Calculated properties

A neutral Bi atom on As's site in clean GaAs(111)B-2×2 (1.66 nm² cell) was studied in RPBE//r2SCAN+rVV10 (remark: r2SCAN+rVV10 missed its lab check), where its segregation energy from layer 5 to the adatom position, negative if favorable equals -1.26 eV, its ΔE_seg, 5th atomic layer → outermost-layer site bearing an adatom (< 0 if favourable) equals -0.27 eV, its segregation energy from the fifth atomic layer to a threefold top-layer site (negative if favourable) equals -0.58 eV and its fifth-to-third atomic layer segregation energy ΔE_seg (negative when energetically favored) equals -0.07 eV.
A neutral P atom on As's site in clean (111)B surface of InAs with 2×2 reconstruction (periodic surface cell, 1.92 nm²) was studied in rev-vdW-DF2//r2SCAN+rVV10 (remark: r2SCAN+rVV10 missed its lab check), where its segregation energy from layer 5 to the adatom position, negative if favorable equals 0.17 eV, its ΔE_seg, 5th atomic layer → outermost-layer site bearing an adatom (< 0 if favourable) equals 0.02 eV, its segregation energy from the fifth atomic layer to a threefold top-layer site (negative if favourable) equals 0.19 eV and its fifth-to-third atomic layer segregation energy ΔE_seg (negative when energetically favored) equals -0.06 eV.